C in place of N at the 180° domain wall on (21-30) in wurtzite AlN, an IDB* with a kink every 2½ cells, whose step moves those kinks, at -2% biaxial strain across the polar axis, charge -1, one defect per 81 Å² of wall by LDA on r2SCAN+rVV10 geometries (remark: not checked against measurements) -> activation energy for motion of an equal area of pristine domain wall 1.209 eV
amorphous Al2O3 with 7.2 OH/nm², reaction O-[C3H9Si]* + Mo(NMe2)4 → O-Mo(NMe2)3* + [C3H9Si]NMe2 (Mo(NMe2)4 = tetrakis(dimethylamido)molybdenum) at a full inhibitor layer of (dimethylamino)trimethylsilane (bound by SiMe3(NMe2) + H* → SiC3H9* + C2H7N; 2.7 per nm²), less one molecule per cell,, 1.11 nm² supercell, gas pressure 10 Pa by transition-state theory on r2SCAN+rVV10 (remark: not checked against measurements; an unconfirmed saddle; one patch of a glass that a learned potential made; the slab has a lower form; with estimated vibrations) -> log10 of the forward prefactor in s⁻¹ at 250 °C, with the adsorbed state as the initial state 10.2, log10 of the rate constant from the adsorbed state in s⁻¹ at 250 °C -8.8
isolated neutral Sn–Hg diatomic system, lowest electronic state found, classical scattering, repulsive part of the potential, vs. center-of-mass energy by scalar-relativistic LDA (remark: not checked against measurements) -> cross section for momentum transfer at an energy of 100 eV 5.80 Å², cross section for momentum transfer at an energy of 300 eV 3.85 Å², cross section for momentum transfer at an energy of 1000 eV 2.22 Å², cross section for momentum transfer at an energy of 3000 eV 1.25 Å²
the reaction Ti(Cp)* → Ti(cyclo[CCHCHCHCH])* + H* on Al-terminated Al3Ti(110) by RPBE//rev-vdW-DF2 (remark: this method puts whole depositions too far uphill) -> reaction energy E_rxn, non-interacting separate adsorbates 0.93 eV